At the HISS level, the MgPd₂ (100) surface (Pnma) (film thickness 10.9 Å) shows a density of states within about 0.2 eV of the Fermi level of 0.204 states/eV per atom.